First-principles data

Li2BrI (space group Cm), (010) surface, 6.5 Å film by DFT-PBEsol => surface energy per unit area 0.17 J/m^2
VCoNi2Si5 (space group Imm2), (010) surface, 7.6 Å film by DFT-r2SCAN => surface energy per unit area 1.83 J/m^2
LiCo₆Ge₆ (101̄1) surface (space group P6/mmm), 3.7 Å slab by MACE-MPA-0 (machine-learned potential) => surface energy per unit area 1.33 J/m^2
Ti₅Ta (101̄0) surface (space group P6̄2m), 8.7 Å slab by PET-OMat-S (machine-learned potential) => surface energy per unit area 1.76 J/m^2
V₃Ru₃Ga₂ (112̄0) surface (space group R3m), 10.5 Å slab by vdW-DF3-opt2 (remark: doubtful: it includes the strain energy of another functional's geometry) => surface energy per unit area 2.46 J/m^2
Nb4V2Mo3 (space group P-3m1), (11-20) surface, 4.5 Å film by r2SCAN+SOC => surface energy per unit area 2.62 J/m^2
CsLiCd₃O₄ (010) surface (space group Cm), 5.6 Å slab by TM (remark: doubtful: it includes the strain energy of another functional's geometry) => surface energy per unit area 0.87 J/m^2
HfTi2MoN4 (space group P-3m1), (11-20) surface, 7.3 Å film by r2SCAN+SOC (remark: doubtful: it includes the strain energy of another functional's geometry) => surface energy per unit area 2.32 J/m^2
UCo (110) surface (space group I2₁3), 8.8 Å slab by SOGGA (remark: doubtful: it includes the strain energy of another functional's geometry) => surface energy per unit area 2.43 J/m^2
TaWMo2 (space group Immm), (010) surface, 9.0 Å film by EAM (force field) => surface energy per unit area 2.27 J/m^2
NbNiGe (001) surface (space group I4/mmm), 6.4 Å slab by DFT-HSE06 (remark: doubtful: it includes the strain energy of another functional's geometry) => surface energy per unit area 2.12 J/m^2
CaPdBN (100) surface (space group P4/nmm), 5.6 Å slab by r2SCAN+SOC (remark: doubtful: it includes the strain energy of another functional's geometry) => surface energy per unit area 1.40 J/m^2
WMo₄Si₃ (101) surface (space group I4/mcm), 10.9 Å slab by DFT-PBEsol => surface energy per unit area 2.59 J/m^2
VRu₃ (0001) surface (space group P6₃/mmc), 4.2 Å slab by DFT-HSE06 (remark: doubtful: it includes the strain energy of another functional's geometry) => surface energy per unit area 2.37 J/m^2
Sn₂HgBi₂ (100) surface (space group P1̄), 13.2 Å slab by DFT-PBEsol => surface energy per unit area 0.48 J/m^2
BaCaAs₂ (112̄0) surface (space group P6̄m2), 7.1 Å slab by DFT-HSE06 (remark: doubtful: it includes the strain energy of another functional's geometry) => surface energy per unit area 0.80 J/m^2
Pt₃Ni₇ (100) surface (space group C2/m), 12.8 Å slab by DFT-r2SCAN => surface energy per unit area 2.19 J/m^2
CaZn₂Al₂ (110) surface (space group P4/nmm), 6.2 Å slab by DFT-PBEsol => surface energy per unit area 1.14 J/m^2
Hf₄Pd (110) surface (space group I4/mmm), 4.5 Å slab by DFT-PBEsol => surface energy per unit area 1.74 J/m^2
Nb₆VPt (100) surface (space group I4/mmm), 11.4 Å slab by PET-OMAD-S (machine-learned potential) => surface energy per unit area 2.18 J/m^2
MgZrRhZn (110) surface (space group F4̄3m), 6.8 Å slab by MACE-MPA-0 (machine-learned potential) => surface energy per unit area 1.26 J/m^2
FrZnI₃ (010) surface (space group Cmc2₁), 7.4 Å slab by DFT-r2SCAN => surface energy per unit area 0.06 J/m^2
W5Ag2 (space group C2/m), (110) surface, 4.4 Å film by DFT-HSE06 (remark: doubtful: it includes the strain energy of another functional's geometry) => surface energy per unit area 2.87 J/m^2
LiLa2TaO6 (space group R-3), (11-20) surface, 11.3 Å film by DFT-PBEsol (remark: doubtful: the cells may differ in a second way, such as a distortion that only some of them made, so their differences needn't come from the stated change) => surface energy per unit area 0.87 J/m^2